compound, space group, functional, remark, result
Lu2FeP2, Pn-3m, DFT-PBE, -, volume 19.4 Å³ per atom
BaGdCl5, C2/c, r2SCAN+rVV10, the magnetic order is undecided, magnetic moment 1.00 μB per atom
Ga2B3P5O20, C2, "G₀W₀@r2SCAN, before the exciton", -, "computed band gap by G0W0, before the exciton 9.48 eV"
Rb3GdF6, P21/c, r2SCAN+rVV10, -, volume 20.7 Å³ per atom